Simulation summary

- Sc3InN4 in I4/mmm, No. 139, at p = 3 GPa: PET-OMat-S (machine-learned potential) (remark: without LO-TO splitting) top zone-centre optical mode 520 cm-1